Formula & Case & Method & Remark & Result \\
\hline
low-density a-InGaZnO$_4$ (ρ = 5.24 g/cm³) & Ga atom (neighbours O at 1.87, 1.90, 1.92, 1.93 and 1.98 Å; nearest metal Ga at 2.70 Å; 4.94 Å from the defect) at an O vacancy (charge +1; the missing O was bonded to 1 In, 1 Ga and 1 Zn; nearest metals In at 2.3 Å, Zn at 2.6 Å, Zn at 2.8 Å, Ga at 2.9 Å and In at 3.1 Å) & HSE06 on r2SCAN geometries & a learned potential made the glass; it may ionize in a larger cell; this form is never the stable one in HSE06 & s-orbital spin population in the atom's PAW sphere 0.005 electrons; p spin population ρ$_p$ inside the atom's PAW sphere 0.004 electrons; atomic d spin population ρ$_d$ within the PAW radius 0.001 electrons \\
amorphous gallium-zinc oxide (1:1 Ga:Zn) & H atom (neighbours Zn at 1.58 Å (which has 3 O), Zn at 1.71 Å (4 O); nearest O at 2.51 and 2.73 Å) at an O vacancy holding one H (charge 0; as H on metal; the missing O was bonded to 1 Ga and 2 Zn; nearest metals Zn at 1.5 Å, Zn at 2.1 Å, Ga at 2.7 Å, Ga at 3.0 Å and Ga at 3.4 Å) & HSE06 on r2SCAN geometries & a learned potential made the glass; this form is never the stable one in HSE06 & s-orbital spin population in the atom's PAW sphere 0.002 electrons \\
Ga$_2$O$_3$ with an amorphous structure & Ga atom (neighbours O at 1.78, 1.80, 1.84 and 1.88 Å; nearest metal Ga at 3.01 Å; 2.28 Å from the defect) at an O vacancy (charge +1; the missing O was bonded to 3 Ga; nearest metals Ga at 1.5 Å, Ga at 1.8 Å, Ga at 2.3 Å, Ga at 3.2 Å and Ga at 3.3 Å) & r2SCAN meta-GGA & a learned potential made the glass; this form is never the stable one in HSE06 & s-orbital spin population in the atom's PAW sphere -0.002 electrons; p spin population ρ$_p$ inside the atom's PAW sphere -0.004 electrons; atomic d spin population ρ$_d$ within the PAW radius 0.000 electrons \\
amorphous mixed oxide of indium, gallium and zinc in the atomic proportions 3:1:1 & In atom (neighbours O at 2.01, 2.04, 2.12, 2.23 and 2.31 Å; nearest metal In at 3.27 Å; 2.28 Å from the defect) at an O vacancy (charge +1; the missing O was bonded to 3 In; nearest metals In at 2.0 Å, In at 2.1 Å, In at 2.3 Å, In at 3.3 Å and Ga at 3.6 Å) & LAK on r2SCAN geometries & a learned potential made the glass; it may ionize in a larger cell; this form is never the stable one in HSE06 & s-orbital spin population in the atom's PAW sphere 0.004 electrons; p spin population ρ$_p$ inside the atom's PAW sphere 0.001 electrons; atomic d spin population ρ$_d$ within the PAW radius 0.003 electrons \\
amorphous mixed oxide of indium, gallium and zinc in the atomic proportions 1:1:2 & O atom (neighbours Ga at 1.87 Å (which has 4 O), Zn at 1.95 Å (4 O), Zn at 2.06 Å (4 O), Zn at 2.31 Å (4 O); 2.41 Å from the defect) at interstitial H (charge 0; as H on metal; nearest metals Zn at 1.7 Å, In at 2.2 Å, Zn at 2.4 Å, Zn at 2.6 Å and Zn at 3.2 Å) & r2SCAN meta-GGA & a learned potential made the glass; the structure isn't a minimum in HSE06; this form is never the stable one in HSE06 & s-orbital spin population in the atom's PAW sphere 0.006 electrons; p spin population ρ$_p$ inside the atom's PAW sphere 0.109 electrons \\
amorphous indium-zinc oxide (2:1 In:Zn) & In atom (neighbours O at 2.01, 2.11, 2.13 and 2.22 Å; nearest metal In at 3.15 Å; 2.02 Å from the defect) at an O vacancy (charge +1; the missing O was bonded to 2 In and 1 Zn; nearest metals Zn at 2.0 Å, In at 2.0 Å, In at 2.0 Å, In at 3.6 Å and Zn at 3.6 Å) & HSE06 on r2SCAN geometries & a learned potential made the glass; the structure isn't a minimum in HSE06; it may ionize in a larger cell; this form is never the stable one in HSE06 & s-orbital spin population in the atom's PAW sphere 0.006 electrons; p spin population ρ$_p$ inside the atom's PAW sphere 0.009 electrons; atomic d spin population ρ$_d$ within the PAW radius 0.006 electrons \\
amorphous mixed oxide of indium, gallium and zinc in the atomic proportions 2:1:2 & O atom (neighbours Ga at 1.84 Å (which has 3 O), In at 2.17 Å (6 O), Zn at 2.19 Å (5 O), In at 2.34 Å (6 O); 3.02 Å from the defect) at an O vacancy (charge +1; the missing O was bonded to 2 Ga and 1 Zn; nearest metals Ga at 1.7 Å, Zn at 2.0 Å, Ga at 2.3 Å, Zn at 3.0 Å and In at 3.1 Å) & HSE06 on r2SCAN geometries & a learned potential made the glass; it may ionize in a larger cell; this form is never the stable one in HSE06 & s-orbital spin population in the atom's PAW sphere 0.007 electrons; p spin population ρ$_p$ inside the atom's PAW sphere 0.053 electrons \\
amorphous gallium-zinc oxide (1:5 Ga:Zn) & O atom (neighbours Zn at 1.96 Å (which has 4 O), Zn at 1.98 Å (4 O), Zn at 1.98 Å (4 O), Zn at 2.13 Å (4 O); 2.45 Å from the defect) with the most spin in its sphere at interstitial H (charge 0; as H on metal; nearest metals Zn at 1.7 Å, Zn at 1.7 Å, Ga at 2.9 Å, Zn at 3.0 Å and Zn at 3.1 Å) & HSE06 on r2SCAN geometries & a learned potential made the glass; the structure isn't a minimum in HSE06; this form is never the stable one in HSE06 & s-orbital spin population in the atom's PAW sphere 0.007 electrons; p spin population ρ$_p$ inside the atom's PAW sphere 0.192 electrons \\
amorphous In-Ga oxide (In:Ga = 1:5) & O atom (neighbours Ga at 1.88 Å (which has 4 O), Ga at 1.95 Å (4 O), In at 2.29 Å (7 O), In at 2.58 Å (5 O); 3.02 Å from the defect) at an O vacancy holding one H (charge 0; as H on metal; the missing O was bonded to 1 In and 2 Ga; nearest metals Ga at 1.9 Å, In at 2.1 Å, Ga at 2.1 Å, Ga at 3.1 Å and Ga at 3.6 Å) & LAK on r2SCAN geometries & a learned potential made the glass; this form is never the stable one in HSE06 & s-orbital spin population in the atom's PAW sphere 0.012 electrons; p spin population ρ$_p$ inside the atom's PAW sphere 0.086 electrons \\
amorphous gallium-zinc oxide (5:1 Ga:Zn) & Ga atom (neighbours O at 1.86, 1.89, 1.93, 1.98 and 2.14 Å; nearest metal Ga at 2.73 Å; 2.39 Å from the defect) at an O vacancy holding two H (charge +1; as two H on metals; the missing O was bonded to 2 Ga and 2 Zn; nearest metals Ga at 2.0 Å, Zn at 2.0 Å, Zn at 2.3 Å, Ga at 2.4 Å and Ga at 3.3 Å) & LAK on r2SCAN geometries & a learned potential made the glass; this form is never the stable one in HSE06 & s-orbital spin population in the atom's PAW sphere -0.004 electrons; p spin population ρ$_p$ inside the atom's PAW sphere -0.005 electrons; atomic d spin population ρ$_d$ within the PAW radius 0.000 electrons \\
amorphous mixed oxide of indium, gallium and zinc in the atomic proportions 10:1:1 & In atom (neighbours O at 2.04, 2.06, 2.07, 2.21 and 2.23 Å; nearest metal In at 3.08 Å; 4.57 Å from the defect) at an O vacancy (charge +1; the missing O was bonded to 3 In; nearest metals In at 1.7 Å, In at 2.2 Å, In at 2.3 Å, In at 3.2 Å and In at 3.6 Å) & LAK on r2SCAN geometries & a learned potential made the glass; this form is never the stable one in HSE06 & s-orbital spin population in the atom's PAW sphere 0.002 electrons; p spin population ρ$_p$ inside the atom's PAW sphere 0.002 electrons; atomic d spin population ρ$_d$ within the PAW radius 0.001 electrons \\
amorphous gallium-zinc oxide (1:2 Ga:Zn) & Ga atom (neighbours O at 1.85, 1.86 and 1.87 Å; nearest metal Zn at 2.56 Å; 2.63 Å from the defect) with the most spin in its sphere at an O vacancy holding one H (charge 0; as H on metal; the missing O was bonded to 1 Ga and 2 Zn; nearest metals Zn at 1.4 Å, Zn at 2.0 Å, Ga at 2.6 Å, Ga at 3.2 Å and Zn at 3.5 Å) & r2SCAN meta-GGA & a learned potential made the glass; this form is never the stable one in HSE06 & s-orbital spin population in the atom's PAW sphere 0.072 electrons; p spin population ρ$_p$ inside the atom's PAW sphere 0.091 electrons; atomic d spin population ρ$_d$ within the PAW radius 0.016 electrons \\
amorphous In-Ga oxide (In:Ga = 3:1) & O atom (neighbours In at 2.02 Å (which has 4 O), In at 2.10 Å (6 O), In at 2.12 Å (4 O); 3.11 Å from the defect) at an O vacancy (charge +1; the missing O was bonded to 3 In and 1 Ga; nearest metals In at 2.1 Å, In at 2.1 Å, Ga at 2.4 Å, In at 2.6 Å and In at 3.6 Å) & HSE06 on r2SCAN geometries & a learned potential made the glass; it may ionize in a larger cell; this form is never the stable one in HSE06 & s-orbital spin population in the atom's PAW sphere 0.005 electrons; p spin population ρ$_p$ inside the atom's PAW sphere 0.034 electrons \\
amorphous indium-zinc oxide (1:2 In:Zn) & Zn atom (neighbours O at 1.93, 2.03, 2.05 and 2.10 Å; H at 1.76 Å; nearest metal In at 3.02 Å; 1.76 Å from the defect) at interstitial H (charge 0; as H on metal; nearest metals Zn at 1.8 Å, Zn at 1.8 Å, In at 3.0 Å, In at 3.1 Å and Zn at 3.2 Å) & HSE06 on r2SCAN geometries & a learned potential made the glass; the structure isn't a minimum in HSE06; this form is never the stable one in HSE06 & s-orbital spin population in the atom's PAW sphere -0.009 electrons; p spin population ρ$_p$ inside the atom's PAW sphere 0.001 electrons; atomic d spin population ρ$_d$ within the PAW radius 0.065 electrons \\
amorphous In-Ga-Zn oxide (In:Ga:Zn = 1:3:2) & O atom (neighbours Ga at 1.83 Å (which has 4 O), Ga at 1.94 Å (5 O), In at 2.17 Å (5 O); 3.33 Å from the defect) at an O vacancy (charge +1; the missing O was bonded to 2 In and 2 Zn; nearest metals In at 1.9 Å, In at 2.3 Å, Zn at 2.3 Å, Zn at 2.4 Å and Zn at 3.4 Å) & r2SCAN meta-GGA & a learned potential made the glass; this form is never the stable one in HSE06 & s-orbital spin population in the atom's PAW sphere 0.005 electrons; p spin population ρ$_p$ inside the atom's PAW sphere 0.042 electrons \\
amorphous In-Ga-Zn oxide (In:Ga:Zn = 1:4:1) & Ga atom (neighbours O at 1.86, 1.88 and 1.89 Å; nearest metal Zn at 2.90 Å; 4.66 Å from the defect) with the most spin in its sphere at an O vacancy holding one H (charge 0; as H on metal; the missing O was bonded to 1 In and 3 Ga; nearest metals Ga at 1.8 Å, Ga at 2.0 Å, Ga at 2.4 Å, In at 2.5 Å and Ga at 3.3 Å) & LAK on r2SCAN geometries & a learned potential made the glass; this form is never the stable one in HSE06 & s-orbital spin population in the atom's PAW sphere 0.125 electrons; p spin population ρ$_p$ inside the atom's PAW sphere 0.112 electrons; atomic d spin population ρ$_d$ within the PAW radius 0.004 electrons \\